| Formula | Symmetry | Case | Method | Result |
|---|---|---|---|---|
| trigonal MgSr2BaSi2O8 | P-3m1, trigonal | p-type carriers | HSE06 + spin-orbit coupling | Seebeck coefficient S at T = 300 K and doping concentration 1e+18 cm⁻³ 734 μV/K; Seebeck coefficient S at T = 300 K and doping concentration 1e+19 cm⁻³ 536 μV/K; Seebeck coefficient S at T = 300 K and doping concentration 1e+20 cm⁻³ 340 μV/K; Seebeck coefficient S at T = 300 K and doping concentration 1e+21 cm⁻³ 164 μV/K |
| rhombohedral PtCa4O6 | R-3c, rhombohedral | - | DFT-r2SCAN | ion-clamped dielectric constant 4.33; ionic dielectric constant 10.8; refractive index 2.08; birefringence 0.068; electronic zero-frequency reflectivity R(0) 0.123; electronic part of the polarisability (αel) 17.6 Å³ per formula unit |
| hexagonal BiTeCl | P6_3mc, hexagonal | - | r²SCAN+rVV10 | vib. free energy (50 K) 17 meV per atom; vib. free energy (100 K) 9 meV per atom; vib. free energy (200 K) -21 meV per atom; vib. free energy (298 K) -63 meV per atom; vib. free energy (600 K) -237 meV per atom; vib. free energy (1000 K) -528 meV per atom |
| hexagonal Al5Rh2 | P6_3/mmc, hexagonal | absolute temperature 600 K | DFT-r2SCAN | median MFP of heat-carrying phonons 21 nm; median heat-carrier speed 3.5 km/s; median lifetime of heat-carrying phonons 4.3 ps |